Computed values

formula, symmetry, case, method, remark, result
Bi2GeSTe3, -, "nanosheet, +4.5% uniaxial strain in its plane, at right angles to a shortest lattice vector, other dimensions held", PBE, -, energy relative to the unstrained structure 10.77 meV per atom; uniaxial stress (tension positive) 3.220 N/m
GeSb2Se4, R-3m, -0.75% biaxial strain in the (0001) plane, PBEsol, -, energy relative to the unstrained structure 0.065 meV per atom; mean in-plane stress (negative in compression) -0.094 GPa
stannite-type Cu2HgSiTe4, -, +1.5% uniaxial strain along [110], PW91, -, energy relative to the unstrained structure 1.066 meV per atom; applied uniaxial stress (σ > 0 for tension) 0.826 GPa
Y2OTe2, P-6m2, "+2% uniaxial strain along [0001], other dimensions held", AM05, -, energy relative to the unstrained structure 5.315 meV per atom; applied uniaxial stress (σ > 0 for tension) 3.165 GPa
WMoS4, P-6m2, -3% biaxial strain in the (0001) plane, PBE+D3(BJ), -, energy relative to the unstrained structure 31.02 meV per atom; mean in-plane stress (negative in compression) -9.864 GPa
Mo4N5Y, "P4/mmm, no. 123", "+3% uniaxial strain along [001], other dimensions held", PET-OMAD-S (machine-learned potential), -, energy relative to the unstrained structure 11.35 meV per atom; applied uniaxial stress (σ > 0 for tension) 6.828 GPa
Bi3Sn3Th2, "R-3m, no. 166", "+3% uniaxial strain along [0001], other dimensions held", PBEsol, -, energy relative to the unstrained structure 7.912 meV per atom; applied uniaxial stress (σ > 0 for tension) 2.958 GPa
Au2Na, "Fd-3m, no. 227", +0.75% uniaxial strain along [110], PET-OMAD-S (machine-learned potential), -, energy relative to the unstrained structure 0.252 meV per atom; applied uniaxial stress (σ > 0 for tension) 0.560 GPa
ordered Hf0.5Zr0.5O2, "P-4m2, no. 115", "+1.6% biaxial strain in the (110) plane, other dimensions held", PET-OMAD-S (machine-learned potential), -, energy relative to the unstrained structure 7.488 meV per atom; mean in-plane stress (negative in compression) 6.538 GPa
ordered K0.6Na0.4Cl, "Immm, no. 71", +0.5% uniaxial strain along [010], PBEsol, -, energy relative to the unstrained structure -0.041 meV per atom; applied uniaxial stress (σ > 0 for tension) 0.220 GPa
vacancy-ordered double perovskite Cs2I6Pd, -, "+2% uniaxial strain along [110], other dimensions held", PBEsol, -, energy relative to the unstrained structure 0.893 meV per atom; applied uniaxial stress (σ > 0 for tension) 0.359 GPa
GePdPtSi, "Pmn21, no. 31", -1% uniaxial strain along [001], PET-OMat-S (machine-learned potential), -, energy relative to the unstrained structure 0.695 meV per atom; applied uniaxial stress (σ > 0 for tension) -1.355 GPa
ordered Hf0.5Zr0.5S2, "P-3m1, no. 164", +2.4% biaxial strain in the (0001) plane, PET-MAD-S 1.6+D3(BJ) (machine-learned potential), -, energy relative to the unstrained structure 12.42 meV per atom; mean in-plane stress (negative in compression) 3.585 GPa
ordered Ga0.5Al0.5, "P-3m1, no. 164", +2.4% biaxial strain in the (0001) plane, PBE, doubtful, energy relative to the unstrained structure 7.190 meV per atom
wurtzite zinc(II) oxide, "P63mc, no. 186", +3.6% shear strain between [0001] and [11-20], PBEsol, -, energy relative to the unstrained structure 1.704 meV per atom; σ_shear 1.285 GPa
Pt2Mo-type Ni2V, -, -1.5% biaxial strain in the (100) plane, PET-OMAD-S (machine-learned potential), -, energy relative to the unstrained structure 6.198 meV per atom; mean in-plane stress (negative in compression) -5.881 GPa
infinite-layer CaCoO2, "P4/mmm, no. 123", -2% uniaxial strain along [100], PET-OMat-S (machine-learned potential), -, energy relative to the unstrained structure 1.409 meV per atom; applied uniaxial stress (σ > 0 for tension) -2.029 GPa
O4VW, "Cmmm, no. 65", -0.5% biaxial strain in the (010) plane, MACE-MPA-0 (machine-learned potential), doubtful: it relaxed to a cell whose proportions differ from the given one's by over 8%, energy relative to the unstrained structure 0.795 meV per atom; mean in-plane stress (negative in compression) -2.235 GPa
gallium(II) sulfide, -, "nanosheet, +3% uniaxial strain in its plane, at right angles to a shortest lattice vector", PBE+D4, -, energy relative to the unstrained structure 6.315 meV per atom; uniaxial stress (tension positive) 2.360 N/m
ordered HgS0.5Te0.5, "P3m1, no. 156", +2% uniaxial strain along [0001], PBE, -, energy relative to the unstrained structure 2.144 meV per atom; applied uniaxial stress (σ > 0 for tension) 1.077 GPa
ordered Sn0.5Si0.5O2, "Cmmm, no. 65", -0.5% biaxial strain in the (001) plane, PET-OMAD-S (machine-learned potential), -, energy relative to the unstrained structure 0.646 meV per atom; mean in-plane stress (negative in compression) -2.109 GPa
Al2InNi, "P2/m, no. 10", +1.2% biaxial strain in the (001) plane, PET-OMAD-S (machine-learned potential), -, energy relative to the unstrained structure 1.654 meV per atom; mean in-plane stress (negative in compression) 1.331 GPa
Nb4Ru7Ta3, "P4mm, no. 99", +1.5% biaxial strain in the (001) plane, PET-OMat-S (machine-learned potential), -, energy relative to the unstrained structure 5.530 meV per atom; mean in-plane stress (negative in compression) 3.644 GPa
ordered Sn0.5Ge0.25Si0.25O2, "C2, no. 5", -1% biaxial strain in the (001) plane, PBEsol, -, energy relative to the unstrained structure 0.394 meV per atom; mean in-plane stress (negative in compression) -0.084 GPa